{"formula": "chalcopyrite AgInSe2", "sg": "I-42d", "expt.": "band gap = 1.23 eV (approximate)", "xc": "r2SCAN", "calculated electronic band gap [eV]": 0.40}
{"formula": "dysprosium tantalum oxide Dy₃TaO₇", "sg": "C222₁", "xc": "HSE06", "remark": "4f levels left out", "calculated electronic band gap [eV]": 5.11}
{"formula": "Ti(CO₃)₂", "sg": "P2₁/c", "xc": "DD-r2SCANH", "calculated electronic band gap [eV]": 4.62}
{"formula": "magnesium manganese telluride Mg₃MnTe₄", "sg": "I4̄2m", "xc": "HSE06", "calculated electronic band gap [eV]": 3.18}
{"formula": "clinopyroxene CaZnGe₂O₆", "xc": "HSE06", "calculated electronic band gap [eV]": 4.51}
{"formula": "Pb2PrSbO6", "sg": "R-3", "xc": "HSE06", "remark": "4f levels left out", "calculated electronic band gap [eV]": 3.98}
{"formula": "cesium terbium magnesium telluride CsTbMgTe₃", "sg": "Cmcm", "xc": "HSE06", "remark": "4f levels left out", "calculated electronic band gap [eV]": 2.43}
{"formula": "magnesium protactinium oxide MgPa₂O₆", "sg": "Immm", "xc": "HSE06", "calculated electronic band gap [eV]": 4.41}
{"formula": "yttrium magnesium telluride Y₂MgTe₄", "sg": "Fd3̄m", "xc": "HSE06", "calculated electronic band gap [eV]": 1.30}
{"formula": "InSbSe", "sg": "R-3m", "xc": "HSE06", "calculated electronic band gap [eV]": 0.00}
{"formula": "CuPdAsSe₂", "sg": "P2₁/c", "xc": "r2SCAN", "calculated electronic band gap [eV]": 0.00}
{"formula": "PtBe₁₆Sn₈Ge₇As₃₂", "sg": "P2", "xc": "r2SCAN", "calculated electronic band gap [eV]": 0.00}